Compound	Symmetry	System	Functional	Result	measured
orthorhombic NiB (nickel monoboride)	Cmcm	-	DFT-PBE	mass per unit volume 7.13 g/cc; decomposition energy (negative if stable) 4 meV atom⁻¹; E_coh 5.75 eV atom⁻¹; total density of states (TDOS) at EF 0.29 per eV per atom	density = 7.13 g/cm³ (CrB type)
orthorhombic yttrium rhodium platinum silicide YRhPtSi	Cmcm	-	DFT (r2SCAN)	mass per unit volume 9.59 g/cc; decomposition energy (negative if stable) -82 meV atom⁻¹; E_coh 6.28 eV atom⁻¹; total density of states (TDOS) at EF 0.30 per eV per atom	-
monoclinic MnMoO(PO4)	C2/c	-	r2SCAN+U	mass per unit volume 4.43 g/cc	-
tetragonal K2PbP4O12	I4/mcm	spin polarisation off	DFT (r2SCAN)	mass per unit volume 3.66 g/cc; E_coh 5.05 eV atom⁻¹	K2PbP4O12 (tetragonal, I-4): density = 3.524 g/cm³ (X-ray diffraction)
rhombohedral rubidium silver iodide Rb2AgI	R-3m	-	r2SCAN+rVV10	mass per unit volume 3.56 g/cc; decomposition energy (negative if stable) 152 meV atom⁻¹; E_coh 2.27 eV atom⁻¹	-
monoclinic calcium iron osmium oxide Ca2FeOsO6	P21/m	-	DFT (r2SCAN)	mass per unit volume 6.17 g/cc; E_coh 5.62 eV atom⁻¹	-
K2CuVSe4	Fddd	-	r2SCAN+rVV10	mass per unit volume 3.95 g/cc; decomposition energy (negative if stable) -17 meV atom⁻¹; E_coh 3.76 eV atom⁻¹	-
hexagonal cesium potassium phosphide Cs2KP	P63/mmc	-	DFT (r2SCAN)	mass per unit volume 3.33 g/cc; decomposition energy (negative if stable) -10 meV atom⁻¹; E_coh 1.73 eV atom⁻¹	-